DFT results

r2SCAN+rVV10 predicts that hexagonal CdSe(10-10) deposited on rhombohedral Bi₂Se₃(0001) has a work of separation of 0.309 J/m², a shortest distance across of 2.99 Å and an interface dipole of 0.468 eV.

r2SCAN+rVV10 gives cubic BaO(100) deposited on monoclinic ZrS₃(001) a work of separation of 0.388 J/m², a shortest distance across of 3.43 Å and an interface dipole of -1.38 eV.

r2SCAN+rVV10 gives cubic Li₂Te(111) deposited on cubic GaAs(110), fit 2 a work of separation of 0.364 J/m², a shortest distance across of 2.51 Å and an interface dipole of -0.894 eV.

r2SCAN+rVV10 gives tetragonal CoPt(001) deposited on cubic TaN(100) a work of separation of 3.57 J/m², a shortest distance across of 2.42 Å and a contact potential of 2.25 eV.

r2SCAN+rVV10 gives Fm-3m Pt(111) on R-3 Y6WO12(10-11) (remark: this method failed a lab check: work of separation) a work of separation of 1.53 J/m².

r2SCAN+rVV10 gives hexagonal VP(10-10) deposited on orthorhombic TaIrTe₄(001) a work of separation of 0.570 J/m², a shortest distance across of 2.72 Å and a contact potential of 0.284 eV.

r2SCAN+rVV10 gives rhombohedral Ti₅Al₂C₃(0001) deposited on cubic ErMg(110), fit 3 a work of separation of 2.96 J/m², a shortest distance across of 3.02 Å and a contact potential of 1.00 eV.

r2SCAN+rVV10 gives rhombohedral BaTiF₆(01-12) deposited on orthorhombic P₂O₅(100) a work of separation of 0.405 J/m², a shortest distance across of 2.65 Å and an interface dipole of 0.0388 eV.

r2SCAN+rVV10 gives F-43m AlSb(110) on Pnma GdGaO3(100) a work of separation of 1.12 J/m², a shortest distance across of 1.74 Å and an interface dipole of 0.437 eV.

r2SCAN+rVV10 gives tetragonal InGaP₂(112) [zincblende (110)] deposited on tetragonal CuAlS₂(101), fit 2 a work of separation of 0.954 J/m², a shortest distance across of 2.18 Å and an interface dipole of -0.132 eV.

r2SCAN+rVV10 gives rhombohedral TeO₃(01-12) deposited on monoclinic BiVO₄(010) a work of separation of 1.97 J/m², a shortest distance across of 1.94 Å and an interface dipole of 2.01 eV.

r2SCAN+rVV10 predicts that hexagonal WSe₂(0001) deposited on rhombohedral Ge₄As₂Te₇(0001) has a work of separation of 0.293 J/m², a shortest distance across of 3.64 Å and an interface dipole of -0.00228 eV.